Formula	Symmetry	Theory	Small-sphere absorption in water over the 400–700 nm range [μm²/μm³]	Small-sphere absorption in water over the 700–1350 nm range [μm²/μm³]
Ca2AlGe2	P4/mbm	r2SCAN	13	6.3
orthorhombic Al1 Ca2 Ir2	Immm	r2SCAN	17	6.4
orthorhombic Ga7 Sr1 Zn5	Imm2	r2SCAN	6.0	1.5
Zr3Pt3Zn2Al	Amm2	r2SCAN	14	5.3
LaPt2Al	P63/mmc	r2SCAN	18	6.6
tetragonal Ir1 Rh3 Y4	P4/mmm	r2SCAN	25	5.5
orthorhombic In1 Ru1 Sc3	Fmmm	r2SCAN	15	5.8
orthorhombic Ag1 Ca1 Sn3	Cmmm	r2SCAN	18	4.0
rhombohedral Br1 Cl4 Pu2	R-3m	r2SCAN+U	2.8	0.55
tetragonal Al1 Pd2 Zr2	P4/mbm	r2SCAN	14	4.3
Pd6Pt2Al	C2/m	r2SCAN	17	3.4
hexagonal Cu1 Hf6 In2	P-62m	r2SCAN	18	5.8
monoclinic S1 Si2 Te3 Y6	C2/m	r2SCAN+rVV10	16	8.6
cubic Hf1 Ru2 Ta1	Fm-3m	r2SCAN	8.4	7.2
monoclinic Rh1 S5 Y6	C2/m	r2SCAN	26	8.7
Co2TeSe3	C2/m	r2SCAN+rVV10	17	6.6